Computed values

r²SCAN+rVV10 run on β-Si3N4(0001) with 6.0 NH2 and 6.0 NH per nm², etch step (*N)2SiF2 + MeOH(g) → (*N)SiF2(OCH3) + *NH (MeOH breaking the Si-N back bond; once the site has reacted with 1 HF; the site also has a dative bond to *NH2), 1.50 nm² cell (remark: charges from the smooth valence density) finished: Bader charge of the reacting N atom at the transition state = -2.21 e, Bader charge of the reacting Si atom at the transition state = 3.19 e, Bader charge of the reacting O atom at the transition state = -1.37 e, Bader charge of the reacting H atom at the transition state = 0.68 e